First-principles data

| compound | symmetry | case | functional | remark | result |
|---|---|---|---|---|---|
| Y6Al2O | Fm-3m | - | revTPSS | doubtful: it includes the strain energy of another functional's geometry | heat of formation -0.85 eV per atom |
| ordered Mg$_{0.5}$Zn$_{0.5}$O | No. 115 | - | PBEsol | - | volume per atom 11.8 Å3/atom |
| Rh$_{2}$CdLi$_{3}$ | No. 65 | - | r2SCAN | - | average DOS within approximately ±0.2 eV of the Fermi level 0.420 states/eV per atom |
| Ir2Ag3 | R-3m | - | rVV10 | - | average DOS within approximately ±0.2 eV of the Fermi level 0.900 states/eV per atom |
| VPbO$_{2}$ | No. 166 | +2% strain along [11-20], no Poisson relaxation | PBEsol | - | mean nearest-neighbour distance 2.144 Å; minimum first-shell coordination distance d$_{min}$ of Pb 2.504 Å; longest Pb–neighbour distance in the first coordination sphere 2.504 Å |
| Ni$_{2}$As | No. 71 | - | HSE06 | doubtful: it includes the strain energy of another functional's geometry | heat of formation -0.23 eV per atom |
| Hf$_{3}$ZrN$_{3}$ | No. 160 | - | optB86b-vdW | doubtful: it includes the strain energy of another functional's geometry | heat of formation -1.70 eV per atom |
| half-Heusler NbRhSn | - | ε_[111] = +0.75%, uniaxial | PBEsol | - | elastic strain energy 0.600 meV atom⁻¹; σ (uniaxial, tension positive) 1.408 GPa |